{"formula": "C10H12N2O2", "sg": "P-1", "xc": "r2SCAN+rVV10", "average electron effective mass [m_0]": 6.60}
{"formula": "NaFe3(PO4)3", "sg": "C2/c", "xc": "r2SCAN+U", "maximum spin moment within an atomic sphere [μB]": 3.99, "relative energy of the lowest-lying non-altermagnetic spin structure (lowest altermagnet taken as zero) [meV per magnetic atom]": -2.7}
{"formula": "sidorenkite (Na3Mn(CO3)(PO4))", "xc": "r2SCAN+U", "2p orbital population per O atom (occupied states)": 5.0, "O 2p-band center vs. VBM (occupied states) [eV]": -3.89}
{"formula": "AgAu2", "sg": "Pnma", "xc": "r2SCAN", "4d orbital population per Ag atom (occupied states)": 9.9, "centre of gravity of the occupied Ag 4d states with respect to the Fermi energy [eV]": -4.59, "5d orbital population per Au atom (occupied states)": 9.8, "centre of gravity of the occupied Au 5d states with respect to the Fermi energy [eV]": -4.28}